{"formula": "NbWSiC3", "sg": "P3m1", "case": "+1.6% biaxial strain in the (10-10) plane", "xc": "r²SCAN", "unit-cell parameter c [Å]": 8.606, "mass per unit volume [g cm⁻³]": 7.447, "average nearest-neighbor distance [Å]": 1.987, "shortest Nb–neighbor distance in the first coordination shell [Å]": 2.058, "maximum first-shell bond length around niobium [Å]": 2.123, "out-of-plane strain normal to (10-10) [%]": -1.083}
{"formula": "PdRb2F5", "sg": "P4/mmm, tetragonal", "case": "-1.2% equibiaxial strain in (100)", "xc": "r²SCAN", "unit-cell parameter c [Å]": 4.170, "mass per unit volume [g cm⁻³]": 4.079, "average nearest-neighbor distance [Å]": 2.233, "shortest Rb–neighbor distance in the first coordination shell [Å]": 2.978, "maximum first-shell bond length around rubidium [Å]": 3.042, "out-of-plane strain normal to (100) [%]": 0.613}